Calculated properties

1. wurtzite GaN, arsenic–boron complex (As_N–B_Ga), net magnetization 1 μB (q = +1), 0 μB (q = 0): HSE06 hybrid DFT transition level above valence band (+1/0) 0.64 eV, transition level below conduction band (+1/0) 2.58 eV